Computed values

- unsupported 6-cation-layer (001) slab cleaved from ferroelectric o-HfO$_{2}$ (Pca21), polar axis [001], 1 NH$_{3}$ added to each side of the 26 Å² surface cell, positive and negative refer to the as-cut polarization: r2SCAN+rVV10 (remark: not checked against measurements; the film left that phase as it relaxed, and what it became depends on the search) avg. cation Bader charge, cation layer no. 1 from positive polar face 2.57 e, avg. cation Bader charge, cation layer no. 2 from positive polar face 2.64 e, avg. cation Bader charge, cation layer no. 3 from positive polar face 2.64 e, avg. cation Bader charge, cation layer no. 4 from positive polar face 2.64 e, avg. cation Bader charge, cation layer no. 5 from positive polar face 2.64 e, avg. cation Bader charge, cation layer no. 6 from positive polar face 2.57 e
- slab model of the antipolar orthorhombic Pbca ZrO$_{2}$ (001) surface (free-standing, 6 cation layers), -3% biaxially strained bare slab, indexed to a 10.1 × 5.3 × 5.1 Å cell: r2SCAN+rVV10 (remark: not checked against measurements) average Bader charge per cation in cation layer 1 from each surface, both sides averaged 2.59 e, average Bader charge per cation in cation layer 2 from each surface, both sides averaged 2.67 e, average Bader charge per cation in cation layer 3 from each surface, both sides averaged 2.67 e
- unsupported 6-cation-layer (010) slab cleaved from ferroelectric o-Hf$_{0.5}$Zr$_{0.5}$O$_{2}$ (Pca21), P ∥ c, alt. Hf/Zr planes, O swapped for 2 F on both sides, 1× per side per 27 Å²: r2SCAN+rVV10 (remark: not checked against measurements) average Bader charge per cation in cation layer 1 from each surface, both sides averaged 2.67 e, average Bader charge per cation in cation layer 2 from each surface, both sides averaged 2.66 e, average Bader charge per cation in cation layer 3 from each surface, both sides averaged 2.67 e
- freestanding (100)-oriented film of θ-phase Al$_{2}$O$_{3}$ (C2/m, 6 cation layers thick), indexed on a 11.8 × 2.9 × 5.6 Å cell, 2×1 cell, with 2 × (O replaced by 2 F) on each face per 33 Å² cell: r2SCAN+rVV10 (remark: not checked against measurements) average Bader charge per cation in cation layer 1 from each surface, both sides averaged 2.52 e, average Bader charge per cation in cation layer 2 from each surface, both sides averaged 2.50 e, average Bader charge per cation in cation layer 3 from each surface, both sides averaged 2.50 e
- unsupported 10-cation-layer slab model of the brookite TiO$_{2}$ (001) surface, bare slab, Miller indices for a 9.2 × 5.4 × 5.1 Å cell: r2SCAN+rVV10 (remark: not checked against measurements) average Bader charge per cation in cation layer 1 from each surface, both sides averaged 2.24 e, average Bader charge per cation in cation layer 2 from each surface, both sides averaged 2.34 e, average Bader charge per cation in cation layer 3 from each surface, both sides averaged 2.35 e, average Bader charge per cation in cation layer 4 from each surface, both sides averaged 2.35 e, average Bader charge per cation in cation layer 5 from each surface, both sides averaged 2.35 e
- free-standing wurtzite (P6_3mc) AlN(0001) slab with 7 cation layers, adsorbate-free: r2SCAN+rVV10 (remark: not checked against measurements; it may have no barrier to the lower form; only metastable) avg. cation Bader charge, cation layer no. 1 from positive polar face 2.09 e, avg. cation Bader charge, cation layer no. 2 from positive polar face 2.42 e, avg. cation Bader charge, cation layer no. 3 from positive polar face 2.42 e, avg. cation Bader charge, cation layer no. 4 from positive polar face 2.42 e, avg. cation Bader charge, cation layer no. 5 from positive polar face 2.42 e, avg. cation Bader charge, cation layer no. 6 from positive polar face 2.42 e
- freestanding MgO thin film with (110) surfaces and 10 cation layers derived from the Fm-3m rocksalt structure, 2×2 cell, with 1 × (3 O replaced by 2 N) on each face per 50 Å² cell: r2SCAN+rVV10 (remark: not checked against measurements) average Bader charge per cation in cation layer 1 from each surface, both sides averaged 1.62 e, average Bader charge per cation in cation layer 2 from each surface, both sides averaged 1.64 e, average Bader charge per cation in cation layer 3 from each surface, both sides averaged 1.66 e, average Bader charge per cation in cation layer 4 from each surface, both sides averaged 1.67 e, average Bader charge per cation in cation layer 5 from each surface, both sides averaged 1.67 e
- a free-standing (10-11) film of 2 cation layers cut from hexagonal (P-3m1) La2O3, indexed on a 3.9 × 3.9 × 6.1 Å cell, bare: r2SCAN+rVV10 (remark: not checked against measurements; the film left that phase as it relaxed, and what it became depends on the search) average Bader charge per cation in cation layer 1 from each surface, both sides averaged 2.07 e